Simulation summary

At the r2SCAN meta-GGA level, Hg6S5Te (C2) (on the lattice of Cd6S5Te) shows a mean distance to the nearest neighbour of 2.560 Å and a mean distance from the Hg site to its 4 nearest neighbours of 2.596 Å.